r2SCAN molecular dynamics gives the recoil ejection of Hf from the surface of initially bare monoclinic HfO2(-111), then modified (O replaced by 2 Cl: 0.8 per nm²) (kick along the outward normal to the Hf atom, which has 5 Hf-O and 2 Hf-Cl bonds to the surface and lies 1.77 Å below the highest atom, 1.31 nm² cell at 0 K, one trajectory after a recoil of 25.53 eV, the departing fragment being the kicked atoms with any ligands that hung on them, less any that have broken away) a force pulling the departing fragment back (at 107.06 fs) of 6.81 eV/Å, a force pulling the departing fragment back (at 143.96 fs) of 3.45 eV/Å and a force pulling the departing fragment back (at 184.58 fs) of -3.53 eV/Å.